Computed values

substitutional Ni at the Al site 4.9 Å below the Al/Sc-terminated Al3Sc(111) surface was studied in BEEF-vdW on rescaled rev-vdW-DF2 geometries (remark: the same calculation in rev-vdW-DF2 missed its lab check on pure metals), where its substitution energy (Ni taken from ferromagnetic solid Ni, Al returned to solid Al) equals -0.03 eV.
one chlorine atom incorporated in delta-phase Ni2Si at the silicon lattice site 3.5 Å below the (100) surface terminated by nickel (axes b < a < c) was studied in rev-vdW-DF2 (remark: this method missed its lab check on pure metals; the clean slab may be magnetic; metastable, as a structure with a displaced host atom lies lower), where its substitution energy (Cl taken from gaseous HCl minus ½ H2, Si returned to solid Si) equals 3.95 eV.
Within RPBE on rescaled rev-vdW-DF2 geometries, substitutional N at the Ni site 1.7 Å below the Ni/Si-terminated NiSi(111) surface (axes b < a < c, N relaxes off the site) (remark: the same calculation in rev-vdW-DF2 missed its lab check on pure metals) is found to have a substitution energy (N taken from gaseous NH3 minus 3/2 H2, Ni returned to ferromagnetic solid Ni) of 1.63 eV and a segregation energy (from the like site 4.0 Å deep, negative if this site is favored) of -1.21 eV.
Within r2SCAN+rVV10 on rescaled rev-vdW-DF2 geometries, Nb substituting for one W atom at a depth of 4.4 Å in W(110) (remark: the same calculation in rev-vdW-DF2 missed its lab check on pure metals) is found to have a substitution energy (Nb taken from solid Nb, W returned to solid W) of -0.41 eV.
As substituting for one Si atom at a depth of 3.0 Å in Co/Si-terminated CoSi(100) was studied in rev-vdW-DF2 (remark: this method missed its lab check on pure metals; the clean slab may be magnetic), where its substitution energy (As taken from gaseous AsH3 minus 3/2 H2, Si returned to solid Si) equals 0.48 eV.
Within rev-vdW-DF2, Si in place of one Mo atom 5.0 Å below the Si-terminated tetragonal MoSi2(112) surface (remark: this method missed its lab check on pure metals) is found to have a substitution energy (Si taken from solid Si, Mo returned to solid Mo) of 4.03 eV.
bromine substituted for one silicon atom 1.4 Å beneath the silicon-terminated (011) surface of RhSi with the MnP-type structure (axes b < a < c) was studied in RPBE on rescaled rev-vdW-DF2 geometries (remark: the same calculation in rev-vdW-DF2 missed its lab check on pure metals; metastable, as the impurity lies over 1 eV lower away from the site), where its substitution energy (Br taken from gaseous HBr minus ½ H2, Si returned to solid Si) equals 3.60 eV.
Within RPBE on rescaled rev-vdW-DF2 geometries, Zn substituting for one Cu atom in the first layer of the Cu(111) surface (remark: the same calculation in rev-vdW-DF2 missed its lab check on pure metals) is found to have a substitution energy (Zn taken from solid Zn, Cu returned to solid Cu) of -0.41 eV and a segregation energy (from the like site 4.1 Å deep, negative if this site is favored) of -0.20 eV.
the Si-terminated NbSi2(10-12) surface with one Si atom at 0.4 Å depth replaced by Cl (Cl relaxes off the site) was studied in r2SCAN+rVV10 on rescaled rev-vdW-DF2 geometries (remark: the same calculation in rev-vdW-DF2 missed its lab check on pure metals), where its substitution energy (Cl taken from gaseous HCl minus ½ H2, Si returned to solid Si) equals -1.20 eV and its segregation energy (from the like site 4.1 Å deep, negative if this site is favored) equals -4.08 eV.
Within RPBE on rescaled rev-vdW-DF2 geometries, Ag substituting for one Si atom in the topmost atomic layer of Si-terminated C54 TiSi2(111) (axes a < b < c, Ag relaxes off the site) (remark: the same calculation in rev-vdW-DF2 missed its lab check on pure metals; the clean surface is partly reconstructed) is found to have a substitution energy (Ag taken from solid Ag, Si returned to solid Si) of 0.56 eV and a segregation energy (from the like site 4.4 Å deep, negative if this site is favored) of -1.38 eV.
Sn substituting for one Ir atom at a depth of 4.4 Å in Al/Ir-terminated IrAl(110) was studied in BEEF-vdW on rescaled rev-vdW-DF2 geometries (remark: the same calculation in rev-vdW-DF2 missed its lab check on pure metals), where its substitution energy (Sn taken from solid α-Sn, Ir returned to solid Ir) equals 4.10 eV.
Within r2SCAN+rVV10 on rescaled rev-vdW-DF2 geometries, a substitutional aluminum impurity on a host site 0.7 Å below the stepped (211) face of rhodium (remark: the same calculation in rev-vdW-DF2 missed its lab check on pure metals; the slab may have a lower magnetic state) is found to have a substitution energy (Al taken from solid Al, Rh returned to solid Rh) of -2.43 eV and a segregation energy (from the like site 4.5 Å deep, negative if this site is favored) of -0.68 eV.
Within RPBE on rescaled rev-vdW-DF2 geometries, B substituting for one Ni atom at a depth of 4.2 Å in Al/Ni-terminated NiAl(110) (remark: the same calculation in rev-vdW-DF2 missed its lab check on pure metals) is found to have a substitution energy (B taken from gaseous BH3 minus 3/2 H2, Ni returned to ferromagnetic solid Ni) of 1.96 eV.
the Si-terminated CoSi2(111) surface with one Si atom at 4.5 Å depth replaced by W was studied in BEEF-vdW on rescaled rev-vdW-DF2 geometries (remark: the same calculation in rev-vdW-DF2 missed its lab check on pure metals; the thin clean slab is slightly more stable with its upper planes slid), where its substitution energy (W taken from solid W, Si returned to solid Si) equals 0.92 eV and its segregation energy (from the like site 6.1 Å deep, negative if this site is favored) equals 0.02 eV.
one gallium atom incorporated at the ruthenium lattice site 2.2 Å below the ruthenium/silicon-terminated (110) surface of RuSi with the CsCl-type structure was studied in BEEF-vdW on rescaled rev-vdW-DF2 geometries (remark: the same calculation in rev-vdW-DF2 missed its lab check on pure metals), where its substitution energy (Ga taken from gaseous GaH3 minus 3/2 H2, Ru returned to solid Ru) equals 1.12 eV and its segregation energy (from the like site 4.2 Å deep, negative if this site is favored) equals -0.82 eV.
F substituting for one Pt atom at a depth of 2.3 Å in Pt(111) was studied in rev-vdW-DF2 (remark: this method missed its lab check on pure metals), where its substitution energy (F taken from gaseous HF minus ½ H2, Pt returned to solid Pt) equals 2.81 eV and its segregation energy (from the like site 4.6 Å deep, negative if this site is favored) equals -0.15 eV.